Calculated properties

Q: What does GGA-PBEsol give for V_N⁰ (site 1 of 2) in trigonal Zr8Al2C3N3 in #164 (48-atom cell, from the pure elements)?
A: The defect formation energy is 3.5 eV.

Task: estimate the PBEsol+DMFT result for a (111) film of Mn3Sb (about 9 Å thick, with Rh for the outermost Mn).
Answer: largest paramagnetic-state d-shell local moment at long times 2.732 μ_B and largest instantaneous d-shell magnetic moment 3.116 μ_B

Q: What does GGA-PBEsol give for trigonal CaCu2S2 in #164?
A: The volume per atom is 17 Å3/atom.

Q: What does HSE give for tetragonal K2SBrCl5 in #107?
A: The ρ_calc is 2.463 g/cm³, the mean nearest-neighbour (NN) spacing is 2.590 Å, the cell length a is 7.044 Å, the unit-cell parameter c is 9.985 Å, the mean Cl NN distance is 2.302 Å and the mean Br NN distance is 2.460 Å.

Task: estimate the GGA-PBEsol result for a (11-20)-oriented hexagonal TaNbInC surface in #187 (7.9 Å film).
Answer: E_vac − E_F 3.8 eV

Task: estimate the r²SCAN result for hexagonal Zr3Ti2Ir3 in #193.
Answer: cell length a 7.893 Å and unit-cell parameter c 5.284 Å

Task: estimate the LDA (VWN) result for a (1 0 1)-oriented tetragonal Rh2Pt surface in #139 (10.5 Å film).
Answer: electronic DOS in a window of about ±0.2 eV centered on the Fermi energy 1.611 states/eV per atom

Q: What does BEEF-vdW give for a sheet of As2O3 in C2 (2 layers)?
A: The computed band gap is 3.9 eV.
Experiment gives bulk As2O3 (phase not stated) a band gap of 4.0 eV (approximate value).